Computed values

trigonal TiZr<sub>2</sub>SSe<sub>5</sub> (P3m1) was studied in r²SCAN+rVV10 (remark: doubtful: the gap is so narrow that the bands may be inverted), where its electron effective mass m* equals 0.70 m₀.
tetragonal FeGaAl (I4mm) was studied in DFT (r2SCAN) (remark: doubtful: the gap is so narrow that the bands may be inverted), where its electron effective mass m* equals 2.12 m₀.
Within DFT (r2SCAN), Sc2S2Te (Immm) (-1.5% biaxial strain in the (001) plane) is found to have an electron effective mass m* of 0.72 m₀.
monoclinic C<sub>3</sub>H<sub>6</sub>N<sub>6</sub>O<sub>5</sub> (P2<sub>1</sub>/c) (P = 6 GPa) was studied in rVV10 (remark: doubtful), where its electron effective mass m* equals 4.32 m₀.
Within DFT (PBEsol), PbNb2O6 (Pmma) is found to have an electron effective mass m* of 0.64 m₀.
Within hybrid DFT (HSE06), rhombohedral KNaBeGeCl<sub>6</sub> (R3) (remark: doubtful) is found to have an electron effective mass m* of 1.62 m₀.
Within HSE06+D3, C22H14N2 (P21/c) (at 1 GPa) (remark: doubtful: the result may have an error that comes from the set-up or the analysis) is found to have an electron effective mass m* of 1.38 m₀.
monoclinic GeSiO<sub>4</sub> (C2) was studied in DFT (r2SCAN), where its electron effective mass m* equals 0.56 m₀.
rhombohedral LiSc<sub>2</sub>BiO<sub>6</sub> (R3) ((0001) plane strained biaxially by -2.25%, remaining dimensions unchanged) was studied in DFT (PBEsol), where its electron effective mass m* equals 0.71 m₀.
NaN3 (R-3m) was studied in rSCAN, where its electron effective mass m* equals 1.51 m₀.
Au4B4TeSSe6 (P1, #1) was studied in DFT (PBEsol) (remark: doubtful: the gap is so narrow that the bands may be inverted), where its electron effective mass m* equals 0.22 m₀.
Within optB88-vdW, β-beryllium nitride is found to have an electron effective mass m* of 0.36 m₀.
orthorhombic MgLaLuO<sub>4</sub> (Aem2) (P = 4 GPa) was studied in SCAN, where its electron effective mass m* equals 1.17 m₀.
Within HSE06+D3, rhombohedral La<sub>2</sub>Te<sub>2</sub>S (R-3m) (-3% isotropic strain within the (0001) plane) is found to have an electron effective mass m* of 0.44 m₀.
triclinic C<sub>4</sub>H<sub>12</sub>F<sub>4</sub>O<sub>2</sub>Se<sub>2</sub>Sn<sub>2</sub> (P-1) (uniaxially strained by +2.4% along [100], zero transverse strain) was studied in HSE06+D3 (remark: doubtful: the cell may not be fully relaxed), where its electron effective mass m* equals 1.29 m₀.
Within WC, rhombohedral TlAlF<sub>6</sub> (R-3) is found to have an electron effective mass m* of 0.67 m₀.
Within LAK, CaTaNO2 (I4/mcm, #140) is found to have an electron effective mass m* of 0.39 m₀.
hexagonal ScAgO<sub>2</sub> (P6<sub>3</sub>/mmc) was studied in DFT (PBEsol), where its electron effective mass m* equals 0.58 m₀.
monoclinic MgBi<sub>2</sub>O<sub>4</sub> (C2/m) (P = 4.5 GPa) was studied in LAK, where its electron effective mass m* equals 0.69 m₀.
Within TASK, trigonal Ba<sub>2</sub>CaSe<sub>3</sub> (P-3m1) is found to have an electron effective mass m* of 0.42 m₀.
orthorhombic potassium niobium oxide (shear strain of +1.5% between the [001] and [100] directions) was studied in mBJ (remark: doubtful: the cells may differ in a second way, such as a distortion that only some of them made, so their differences needn't come from the stated change), where its electron effective mass m* equals 0.69 m₀.
wadsleyite (magnesium orthosilicate) (Imma) (+1.2% isotropic strain within the (001) plane) was studied in DFT (PBEsol), where its electron effective mass m* equals 0.38 m₀.
Within DFT (r2SCAN), Cu2HfTe3 (Imm2) is found to have an electron effective mass m* of 0.71 m₀.
Within PBEsol+D3(BJ), Zn3STe2 (C222) (remark: doubtful: the gap is so narrow that the bands may be inverted) is found to have an electron effective mass m* of 0.06 m₀.
orthorhombic Pb<sub>2</sub>HfZrF<sub>12</sub> (C222) was studied in DFT (PBEsol) (remark: doubtful), where its electron effective mass m* equals 2.15 m₀.
Within DFT (PBEsol), trigonal MgCd<sub>2</sub>Zn<sub>3</sub>S<sub>6</sub> (P3m1) (-1% isotropic strain within the (11-20) plane) is found to have an electron effective mass m* of 0.16 m₀.
Ca2GeSe4 (P21/m) was studied in DFT (PBEsol), where its electron effective mass m* equals 0.51 m₀.
rhombohedral SnZnSi<sub>2</sub>O<sub>6</sub> (R3) was studied in MS2, where its electron effective mass m* equals 0.94 m₀.
orthorhombic C<sub>4</sub>H<sub>3</sub>F<sub>2</sub>N (Pbca) (P = 3 GPa) was studied in r²SCAN+D3(BJ), where its electron effective mass m* equals 0.65 m₀.
Within r²SCAN+rVV10, 2H-tungsten diselenide (shear strain of +2.25% between the [1-100] and [11-20] directions) (remark: doubtful) is found to have an electron effective mass m* of 0.50 m₀.
Within hybrid DFT (HSE06), C24H56BiI9N4 (P-1) (+1.5% uniaxial strain along [010]) is found to have an electron effective mass m* of 4.84 m₀.
Within DFT (LDA), tetragonal Sr<sub>4</sub>PbS<sub>5</sub> (I4/mmm) is found to have an electron effective mass m* of 0.20 m₀.